Q: What does RPBE//r2SCAN+rVV10 give for the etch step *Ga + *NH2 + HF(g) → *Ga-F + NH3(g) (HF turning NH2 into NH3) on (0001) surface of GaN with three quarters of the topmost gallium atoms capped by NH2 and the remainder by NH3 (cell area 1.05 nm²) (remark: not checked against measurements; a barrierless path may exist; a higher saddle may lie on the way; the polar slab has an unscreened field; the saddle covers only a later part of the step; the saddle covers only part of the step)?
A: The reverse barrier from the adsorbed products is 0.24 eV.